Task: estimate the RPBE + harmonic transition-state theory on rescaled r2SCAN geometries and vibrations result for diffusion of interstitial sulfur in molybdenum silicide (MoSi₂) (#139) (fast-diffusion direction, parallel to the (001) plane) (remark: not checked against measurements; most of the impurity would be trapped at vacancies, so a measured diffusivity would be lower).
Answer: log10 of the diffusivity in m²/s (100 °C) -19.2, log10 of the diffusivity in m²/s (400 °C) -13.7, log10 of the diffusivity in m²/s (800 °C) -11.2, activation energy of diffusion (Arrhenius slope at 400 °C) 0.91 eV and log10 of the diffusion prefactor D0 in m²/s (400 °C) -6.9

Task: estimate the optB86b-vdW on r2SCAN geometries result for vacancy-mediated migration of magnesium in niobium nitride (Nb₄N₃) (#139) (Nb-site substitutional–vacancy pair, vacancy also on the Nb site) (remark: the same calculation in r2SCAN missed its lab check).
Answer: activation energy of diffusion at a fixed vacancy concentration 3.35 eV

Q: What does r2SCAN give for diffusion of interstitial sulfur in zirconium nitride (ZrN) (#225) (in its equilibrium configuration S kicks out a host N and occupies its site, at the rate-limiting transition state for 3D diffusion, S coordinated by 4 N and 4 Zr, host N displaced off-lattice) (remark: rough, from a coarse k-mesh)?
A: The relaxation volume is 27.7 Å³.

Task: estimate the HSE06 result for Re on Ga's site in β-Ga2O3 (C2/m) (charge +1, spin 3/2, on the Ga site with 6 O at a mean 2.00 Å, about Cs symmetry, nucleus: O with 2 Ga at 1.86 to 1.98 Å and 1 Re at 2.00 Å, 2.0 Å from the atom with the most spin, mean of 2 alike).
Answer: principal ¹⁷O hyperfine value (smallest in size) -1.28 MHz, principal ¹⁷O hyperfine value (middle in size) 4.34 MHz, principal ¹⁷O hyperfine value (largest in size) -8.35 MHz and core-polarization part of the isotropic ¹⁷O hyperfine coupling 3.21 MHz

Task: estimate the rev-vdW-DF2 result for the band of the O-H stretch of weakly hydrogen-bonded OH bonded to Si (the higher in wavenumber of 2 such; 2 modes per cell) at the reacting site after the step O-H* + HfCp2Me2 → O-Hf(C5H5)2Me* + CH4 on α-cristobalite SiO2(101) with 4.9 single silanols per nm² (1.6 nm² cell) (remark: the product may have lower forms).
Answer: mean length of the stretching bonds 0.978 Å

Task: estimate the PBEsol on HSE06 geometries result for a defect pair of tantalum incorporated on the hafnium sublattice and a hydrogen interstitial defect in ordered Hf₀.₅Zr₀.₅O₂ (#7) (polar orthorhombic phase, Hf and Zr in alternate (001) planes, charge +1, spin 1/2, about C1 symmetry, nucleus: O with 1 Ta at 2.08 Å, 2 Zr at 2.13 to 2.26 Å and 1 Hf at 2.30 Å, 2.08 Å from the atom with the most spin) (remark: this charge is never the stable one).
Answer: isotropic ¹⁷O hyperfine coupling a 1.81 MHz, axial ¹⁷O hyperfine coupling b (A∥ = a + 2b) -2.11 MHz, quadrupole coupling eQVzz/h of ¹⁷O -1.48 MHz and net spin on the atom (in its Voronoi cell) 0.020 electrons

Q: What does HSE06 give for niobium incorporated on the zirconium sublattice in monoclinic ZrO₂ (charge 0, spin 1/2, about C1 symmetry, nucleus: O with 1 Nb at 2.00 Å and 2 Zr at 2.10 to 2.15 Å, 2.0 Å from the atom with the most spin)?
A: The principal ¹⁷O hyperfine value (smallest in size) is -3.16 MHz, the principal ¹⁷O hyperfine value (middle in size) is 6.08 MHz, the principal ¹⁷O hyperfine value (largest in size) is 9.57 MHz and the core-polarization part of the isotropic ¹⁷O hyperfine coupling is 0.25 MHz.

Q: What does harmonic transition-state theory on r2SCAN+rVV10//rev-vdW-DF2 give for splitting of chemisorbed Al(C₂H₅)₂F into adsorbed Al(C₂H₅)₂ and a fluorine adatom on Al-terminated Ni₂Al₃(101̄1) (remark: the same calculation in rev-vdW-DF2 missed its lab check on barriers)?
A: The log10 of the forward rate constant in s⁻¹ (200 °C) is 6.6, the log10 of the forward rate constant in s⁻¹ (300 °C) is 7.6, the log10 of the forward rate constant in s⁻¹ (400 °C) is 8.3, the log10 of the backward rate constant in s⁻¹ (300 °C, per site at unit coverages) is 7.7 and the log10 of the reaction probability per collision from the gas (300 °C) is 0.0.

Q: What does r2SCAN give for an In atom (bonded to 6 O at 2.12 to 2.23 Å) in amorphous InZnO_x (In/Zn = 2/1) (pristine structure from quench run 6) (remark: such values missed their lab check, which had only other elements; a learned potential made the glass)?
A: The quadrupole coupling C_Q of ¹¹⁵In is -111 MHz and the field-gradient asymmetry η is 0.50.

Task: estimate the HSE06 on r2SCAN geometries result for an O atom (bonded to 3 In and 1 Ga; 2.90 Å from the defect) (the lower in coupling of 2 such) at an O vacancy (charge 0; the missing O was bonded to 3 In and 1 Ga; nearest metals Ga at 1.6 Å, In at 2.0 Å, In at 2.3 Å, In at 2.7 Å and Ga at 3.4 Å) in amorphous InGaO_x (In/Ga = 3/1) (remark: such values missed their lab check; a learned potential made the glass; it may ionize in a larger cell).
Answer: quadrupole coupling C_Q of ¹⁷O -3.19 MHz

Q: What does r2SCAN+rVV10 give for the etch step (*N)(*O)2SiF + HF(g) → (*N)(*O)SiF2 + *OH (HF breaking the Si-O back bond, with a neighbouring group of the surface as the proton's relay) on amorphous Si₂N₂O with 1.7 × 10¹⁴ NH₂/cm², 3.4 × 10¹⁴ OH/cm² and 3.4 × 10¹⁴ NH/cm² (at the Si initially bonded to F (1.59 Å), O (1.62 Å), O (1.62 Å) and N (1.70 Å), breaking its 1.62 Å bond, 1.18 nm² cell) (remark: not checked against measurements; one patch of a glass that a learned potential made; one site of one small amorphous model; the surface is metastable, as it has a lower form)?
A: The adsorption energy before reaction (negative if bound) is -0.83 eV and the reaction energy (from the separated reactants to the product, at the best site found) is -0.51 eV.

Q: What does rev-vdW-DF2 give for the reaction Si2H6* → 2 SiH3* on Si-terminated IrSi(011) (axes b < a < c) precovered with 4.4 PF3 per nm² (1.57 nm² cell) (remark: this method missed its lab check on clean surfaces' barriers; only an estimate, as no saddle converged; further bonds break past the saddle)?
A: The activation barrier from the adsorbed reactant is 1.35 eV and the energy of the transition state relative to the gas-phase reactant is 1.02 eV.